Computed values

near-interface O vacancy in SiO<sub>2</sub>/4H-SiC(1-100), z = 2.0 Å into a-SiO<sub>2</sub> (z = 0 at interface 1), bonding neighbors: 2 Si by HSE06 (remark: one site in one model) => net spin moment, q = +1 1 Bohr magnetons, shortest Si-Si distance across the vacancy in charge state +1 3.05 Å, peak single-atom spin from Hirshfeld population analysis, on Si, in the +1 charge state 0.34 Bohr magnetons
N_Si + H near the SiO<sub>2</sub>/Si(001) interface (model 3), depth in a-SiO<sub>2</sub> = 0.8 Å, relative to interface 1 by HSE06 (remark: one site in one model; the passivant doesn't stay bonded at the defect; its depth differs with its charge) => net spin moment, q = +1 1 Bohr magnetons, peak single-atom spin from Hirshfeld population analysis, on Si, in the +1 charge state 0.47 Bohr magnetons
a Ga vacancy near the interface of Al2SiO5 on GaN(0001), 0.8 Å into the GaN from interface 1, the Ga face, (0001), of GaN against Al2SiO5, at a site bonded to 3 N + 1 O by HSE06 (remark: one site in one model) => net spin moment, q = +1 0.00 Bohr magnetons, shortest N-N distance across the vacancy in charge state +1 1.23 Å
nitrogen dangling bond with three Ga neighbours plus an added F atom, near the interface of Si<sub>3</sub>N<sub>4</sub> grown on the polar faces of GaN, 1.1 Å into the GaN from its (000-1) nitrogen-face interface with Si<sub>3</sub>N<sub>4</sub> (interface 2) by HSE06 (remark: one site in one model) => net spin moment, q = 0 0.00 Bohr magnetons, F–N bond length, the shortest bond of the F atom, in charge state 0 1.434 Å, IAO atomic charge of F for the defect in charge state 0 -0.22 e
O vacancy close to the o-HfO<sub>2</sub>(100)/a-SiO<sub>2</sub> heterointerface, z = 1.9 Å into a-SiO<sub>2</sub> (z = 0 at interface 1), bonding neighbors: 2 Si by HSE06 (remark: one site in one model; the defect moves or rebonds away from this site) => net spin moment, q = +2 0.00 Bohr magnetons, shortest Si-Si distance across the vacancy in charge state +2 4.14 Å
substitutional gallium (Ga_Si) near the interface in an amorphous SiO<sub>2</sub>-on-InGaZnO<sub>4</sub> stack, both layers amorphous, z = 5.7 Å into a-SiO<sub>2</sub> (z = 0 at interface 2), bonding neighbors: 4 O by HSE06 (remark: one site in one model) => net spin moment, q = 0 1 Bohr magnetons, Ga–O bond length, the shortest bond of the Ga atom, in charge state 0 1.745 Å, IAO atomic charge of Ga for the defect in charge state 0 1.25 e, peak single-atom spin from Hirshfeld population analysis, on O, in the 0 charge state 0.49 Bohr magnetons